Sc3Ru2Au [P4/mmm] by GGA-PBEsol -> C33 223.0 GPa, C44 54.42 GPa, intraband plasma energy for polarisation parallel to the c axis 4.715 eV, orientation-averaged ρλ product 14.92 10⁻¹⁶ Ω m², ρλ perpendicular to the c-axis 14.39 10⁻¹⁶ Ω m², bulk resistivity × MFP, c direction 16.10 10⁻¹⁶ Ω m²
BaAu3B2 [P6/mmm] by GGA-PBEsol -> C33 219.2 GPa, C44 57.66 GPa, orientationally averaged unscreened plasma frequency 5.497 eV, unscreened plasma energy in the basal plane 5.138 eV, intraband plasma energy for polarisation parallel to the c axis 6.152 eV, orientation-averaged ρλ product 12.02 10⁻¹⁶ Ω m²